solid Au2(C10H17N2)2 (C10H17N2 has SMILES CC1(C)CC2CC(C)(C)[N-]C2=N1), crystalline molecular solid, Pbca phase, Z = 4 per primitive cell | rev-vdW-DF2 | mean Au-N bond length: 2.024 Å | mean bridged Au-Au distance: 2.875 Å | shortest intermolecular C-H contact: 2.78 Å | shortest intermolecular H-H contact: 2.24 Å | shortest intermolecular N-H contact: 2.74 Å | shortest intermolecular Au-C contact: 3.79 Å